Compound  Space group  Case  Functional  Volume [A^3/atom]
Al4NiLaGe2  R-3m, #166  (0001)-plane biaxial strain: -2%  HSE  18.9